Simulation summary

Bi2Te2Se0.733S0.267 (R-3m), statistically disordered mixed crystal; r2SCAN+rVV10; atomic volume: 32.7 Å³ per atom